Calculations on mobile electrons in magnesium scandium sulfide (Fd-3m, #227) with r2SCAN with spin–orbit coupling yield a 300 K Seebeck coefficient when doped to 1e+18 carriers per cubic centimeter of -452 μV K⁻¹, a 300 K Seebeck coefficient when doped to 1e+19 carriers per cubic centimeter of -264 μV K⁻¹, a 300 K Seebeck coefficient when doped to 1e+20 carriers per cubic centimeter of -135 μV K⁻¹ and a 300 K Seebeck coefficient when doped to 1e+21 carriers per cubic centimeter of -50 μV K⁻¹.